Calculated properties

## tavorite-type HFeSO5, neutral vacancy on the S sublattice (VS), 32-atom cell
DFT-PBEsol results
remark: not the ground state
density of electronic states g(E) within roughly 0.4 eV on either side of the Fermi level: 0.394 states/eV per atom
spin polarization around the Fermi energy: -67.11 %
net μ_spin per cell: 17.94 μ_B
maximum spin magnetic moment on a single atom: 3.747 μ_B

## trigonal TaSn3S8 [P-3m1]
rVV10 results
density of electronic states g(E) within roughly 0.4 eV on either side of the Fermi level: 0.221 states/eV per atom

## tetragonal VCrFe5 [I4mm]
DFT-PBEsol results
density of electronic states g(E) within roughly 0.4 eV on either side of the Fermi level: 0.827 states/eV per atom
spin polarization around the Fermi energy: 16.27 %
maximum spin magnetic moment on a single atom: 2.481 μ_B
E_mix (ref. Cr2Fe5 and V2Fe5, both I4/mmm): -12.85 meV atom⁻¹

## tetragonal Mg6InSn [P4/mmm]
DFT-PBEsol results
remark: doubtful
density of electronic states g(E) within roughly 0.4 eV on either side of the Fermi level: 0.432 states/eV per atom

## tetragonal La6SnSb [P4/mmm], neutral vacancy on the Sn sublattice (VSn), 32-atom cell
DFT (r2SCAN) results
density of electronic states g(E) within roughly 0.4 eV on either side of the Fermi level: 1.196 states/eV per atom

## tetragonal Ca2Pt4ZnSi3 [P-4m2], neutral vacancy on the Pt sublattice (VPt) (site 1 of 3), 40-atom cell
SOGGA results
density of electronic states g(E) within roughly 0.4 eV on either side of the Fermi level: 0.491 states/eV per atom

## La3PdAl3Si2 [P31m]
MS-PBEl results
density of electronic states g(E) within roughly 0.4 eV on either side of the Fermi level: 0.458 states/eV per atom

## MgLaSn [P63/mmc], neutral C interstitial, 36-atom cell
r2SCAN+D3(BJ) results
density of electronic states g(E) within roughly 0.4 eV on either side of the Fermi level: 0.457 states/eV per atom

## cubic Ba2TiTaO6 [Fm-3m], Mo-on-Ta substitution (MoTa), 1 in 4
DFT (LDA) results
density of electronic states g(E) within roughly 0.4 eV on either side of the Fermi level: 0.234 states/eV per atom
maximum spin magnetic moment on a single atom: 0.758 μ_B

## MgNiP [P63/mmc], Te substituting for P, 1 in 8
TPSS results
density of electronic states g(E) within roughly 0.4 eV on either side of the Fermi level: 0.448 states/eV per atom

## rhombohedral Mg3Rh3Bi [R-3m], neutral vacancy on the Bi sublattice (VBi), 28-atom cell
DFT-PBEsol results
density of electronic states g(E) within roughly 0.4 eV on either side of the Fermi level: 0.317 states/eV per atom

## orthorhombic FeAl3Si2 [Pbcn], Sb-on-Si substitution (SbSi), 1 in 8
BLYP results
density of electronic states g(E) within roughly 0.4 eV on either side of the Fermi level: 0.241 states/eV per atom

## rhombohedral Pd3AuBi2Sb6 [R-3], Pb-on-Bi substitution (PbBi), 1 in 8
rev-vdW-DF2 results
density of electronic states g(E) within roughly 0.4 eV on either side of the Fermi level: 0.432 states/eV per atom

## rhombohedral Au2InSn2Sb [R3m]
HSE03 results
density of electronic states g(E) within roughly 0.4 eV on either side of the Fermi level: 0.363 states/eV per atom

## orthorhombic InCu3O2 [Ibam], neutral Cu on the In site (CuIn), 36-atom cell
DFT (r2SCAN) results
density of electronic states g(E) within roughly 0.4 eV on either side of the Fermi level: 0.126 states/eV per atom

## tetragonal YSc2Zn [P4/mmm], Ni-on-Zn substitution (NiZn), 1 in 8
DFT-PBEsol results
density of electronic states g(E) within roughly 0.4 eV on either side of the Fermi level: 1.279 states/eV per atom

## tetragonal La2Ir4InGa3 [P-4m2]
hybrid DFT (HSE06) results
density of electronic states g(E) within roughly 0.4 eV on either side of the Fermi level: 0.357 states/eV per atom
GH: 37.36 GPa
aggregate Young's modulus Y (VRH): 102.8 GPa
elastic modulus C11: 195.0 GPa
elastic modulus C12: 98.48 GPa
elastic modulus C13: 115.1 GPa

## TiCuSb [I4/mmm]
DFT (r2SCAN) results
density of electronic states g(E) within roughly 0.4 eV on either side of the Fermi level: 0.599 states/eV per atom

## hexagonal Hf5Ge3 [P63/mcm], Ti-on-Hf substitution (TiHf) (15-fold site), 1 in 20
DFT (r2SCAN) results
density of electronic states g(E) within roughly 0.4 eV on either side of the Fermi level: 0.482 states/eV per atom

## tetragonal Sr2Au4Zn3Ga [P-4m2]
hybrid DFT (HSE06) results
density of electronic states g(E) within roughly 0.4 eV on either side of the Fermi level: 0.352 states/eV per atom

## tetragonal MoCuAl4 [I4/mmm], neutral vacancy on the Cu sublattice (VCu), 24-atom cell
hybrid DFT (HSE06) results
density of electronic states g(E) within roughly 0.4 eV on either side of the Fermi level: 0.140 states/eV per atom

## tetragonal ScNbSi [I4/mmm]
DFT-PBEsol results
density of electronic states g(E) within roughly 0.4 eV on either side of the Fermi level: 0.873 states/eV per atom

## orthorhombic ZrWGe [Pnma], neutral vacancy on the Ge sublattice (VGe), 24-atom cell
hybrid DFT (HSE06) results
density of electronic states g(E) within roughly 0.4 eV on either side of the Fermi level: 0.338 states/eV per atom

## tetragonal VFe6Ga [P4/mmm], Al-on-Ga substitution (Al_Ga), 1 in 4
r2SCAN+rVV10 results
remark: doubtful
density of electronic states g(E) within roughly 0.4 eV on either side of the Fermi level: 0.601 states/eV per atom
spin polarization around the Fermi energy: -27.47 %
net μ_spin per cell: 51.53 μ_B
maximum spin magnetic moment on a single atom: 2.701 μ_B